Simulation summary

crystal	symmetry	system	method	remark	result
HI on Ir(111) with one fcc-hollow O per four surface Ir atoms in a (2×2) arrangement	-	coverage 0.98 per nm², intact	rev-vdW-DF2	at best metastable, as a reacted form is lower in r2SCAN+rVV10	shortest bond from adsorbate I to surface Ir 2.71 Å
gaseous GaHCl⁻	-	singlet, anion of: chlorohydridogallium	ωB97X-D3(BJ)	-	ZPE 0.138 eV
α-cristobalite SiO2(101) with 4.9 single silanols per nm²	-	recoil ejection of O from the surface, kick along the outward normal to the O atom, which has 2 O-Si bonds to the surface and lies 1.50 Å below the highest atom, 1.63 nm² cell at 0 K	r²SCAN molecular dynamics	not checked against measurements	estimated outward kinetic energy of the ejected O atom after a recoil of 12.07 eV 0.19 eV; estimated outward kinetic energy of the ejected O atom after a recoil of 12.61 eV 1.24 eV; estimated outward kinetic energy of the ejected O atom after a recoil of 13.67 eV 2.81 eV
clean (110) surface of tungsten	-	bis(ethylbenzene)molybdenum adsorbed on a full inhibitor layer of ethanol (bound by EtOH → C2H5O* + ½ H2; 6.7 per nm²), less one molecule per cell,, 1.48 nm² cell	transition-state theory on optB88-vdW//r²SCAN+rVV10	not checked against measurements; a better pose may have been missed; the reference layer relaxed to a lower form; with estimated vibrations	lg(k$_{des}$/s⁻¹), molecular desorption, T = 150 °C 11.9
β-Si$_{3}$N$_{4}$(0001) terminated with 6.0 NH$_{2}$ and 6.0 NH groups per nm²	-	reaction N-H* + Si2Cl6 → N-Si(SiCl3)Cl2* + HCl (first ligand exchange; SiCl3 = trichlorosilyl), 1.50 nm² cell	r²SCAN+rVV10	this method missed its lab check on barriers	transition-state energy relative to the adsorbed state 0.62 eV; E$_{TS}$ − E(separated reactants) -0.16 eV
bare Cu(111) versus methylated amorphous SiO2 (a model of SiOCH), with 2.8 Si-CH3 and 1.4 OH per nm²	-	initial uptake of RuO4 after the inhibitor aniline (100 Pa; a full layer wherever it stays), precursor at 10 Pa	transition-state theory on r²SCAN+rVV10 (no better than guessing on published processes)	this method missed its lab check on sticking probabilities; first steps on ideal surfaces, not a film's selectivity; one patch of a glass that a learned potential made; the slab may have a lower form; this approach missed its lab check on selectivity; uptake on Cu(111) may be too low; uptake on SiOCH is rough	log10 uptake rate on Cu(111) minus log10 uptake rate on SiOCH at 150 °C 7.7; log10 uptake rate on Cu(111) minus log10 uptake rate on SiOCH at 250 °C 6.2; log10 uptake rate on Cu(111) minus log10 uptake rate on SiOCH at 350 °C 10.2
bare Ru(0001)	-	inhibitor layer of N,N-dimethylaniline (bound by PhNMe2 → C8H10N* + ½ H2), 1.57 nm² cell	r²SCAN+rVV10	this method missed its lab check on layers' densities and losses	full-layer coverage, until sites run out or further molecules gain over 2.0 eV less than the first 1.9 molecules per nm²
the gas-phase dissociative electron attachment e⁻ + C2F5Br → CF3CFBr + F⁻	-	parent molecule: bromopentafluoroethane	B2GP-PLYP-D3(BJ)//ωB97X-D3(BJ)	not checked against measurements	reaction threshold energy from thermochemistry at 0 K 1.47 eV
4H-SiC	-	($\mathrm{P_{Si}}$–$\mathrm{O_{C}}$) defect complex, in its lowest form at each charge	HSE	the pair may not be bound; not checked against measurements	formation energy change ΔE$_{form}$ at the VBM for defect charge +3 and a -1.5% hydrostatic change in cell volume -30 meV; formation energy change ΔE$_{form}$ at the VBM for defect charge +3 and a +1.5% hydrostatic change in cell volume 27 meV; change in defect formation energy at -2% biaxial strain in the (001) plane for charge state +3, with the Fermi level at the VBM 231 meV; change in defect formation energy at +2% biaxial strain in the (001) plane for charge state +3, with the Fermi level at the VBM 205 meV; formation energy at -1% strain under [100] uniaxial stress relative to the unstrained crystal, charge state +3, energetically most favourable orientation, Fermi level at the valence band maximum 145 meV; formation energy at +1% strain under [100] uniaxial stress relative to the unstrained crystal, charge state +3, energetically most favourable orientation, Fermi level at the valence band maximum 64 meV
pristine (111) facet of Au	-	ordered monolayer of the thiol C7H8S (R-SH → RS* + ½ H2, R = benzyl), 3.92 molecules per nm², 2 per cell	r²SCAN+rVV10 on rev-vdW-DF2 geometries	this kind of calculation missed its lab check; without the metal adatoms that real thiolates bind; such changes were mostly too negative; without the herringbone reconstruction	work-function modification Δϕ due to the coating -1.17 eV
amorphous phase of In-Ga-Zn-O with 2:1:1 cation stoichiometry	-	O atom (bonded to 2 In and 2 Zn; 3.79 Å from the defect) at interstitial H (charge -1; as H on metal; nearest metals In at 1.8 Å, Zn at 1.9 Å, Zn at 1.9 Å, Zn at 2.3 Å and Ga at 3.2 Å)	r²SCAN	not checked against measurements; a learned potential made the glass; usually not the lowest form at this charge; without the cell's charged background, about 0.2 eV higher per unit of positive charge; with the core hole its sign may differ	initial-state contribution to the O 1s binding energy shift from the average over O atoms in the defect-free film -0.36 eV; defect-induced initial-state shift in the O 1s binding energy of the same atom -0.38 eV
Si	Fd-3m	primary Si recoil, bonded to 4 Si, 144-atom cell at 0 K, kicked along [0.77 -1 0.16], 43° from pointing at a bonded neighbour, on a line that passes 0.7 Å from the Si atom 3.8 Å ahead, one trajectory after a recoil of 14.3 eV	r²SCAN molecular dynamics	-	potential energy relative to the perfect crystal at 3.42 fs 0.72 eV; potential energy relative to the perfect crystal at 5.77 fs 1.87 eV; potential energy relative to the perfect crystal at 8.25 fs 3.24 eV; potential energy relative to the perfect crystal at 10.9 fs 4.26 eV; potential energy relative to the perfect crystal at 16.7 fs 4.44 eV; potential energy relative to the perfect crystal at 24.54 fs 6.04 eV